We ran LDA on r2SCAN+rVV10 geometries on an unsupported (011) nanosheet comprising 8 cationic layers of m-ZrO2 (P21/c) (surface loading of 2 H2O for every 38 Å² of each face) (remark: not checked against measurements) and found that its energy with respect to the bulk monoclinic (P21/c) phase and isolated H2O at 0 K is 24.0 meV per cation.

We ran LDA on r2SCAN+rVV10 geometries on an unsupported (010) nanosheet comprising 6 cationic layers of m-Hf0.5Zr0.5O2 (P21/c) (Hf and Zr on alternating planes, each surface covered with 2 H2O per 27 Å² cell) (remark: not checked against measurements) and found that its energy with respect to the bulk monoclinic (P21/c) phase and isolated H2O at 0 K is -147.4 meV per cation.

We ran r2SCAN+rVV10 on a polar o-phase (Pca21) HfO2 (010) film with 6 layers of metal ions and vacuum on both sides (c-axis polarization, 3 H2O added to each side of the slab, in-plane cell area 26 Å²) (remark: not checked against measurements) and found that its energy with respect to the bulk monoclinic (P21/c) phase and isolated H2O at 0 K is -106.5 meV per cation and its total energy of the corresponding bulk phase relative to the bulk m-phase (P21/c) is 44.8 meV per cation.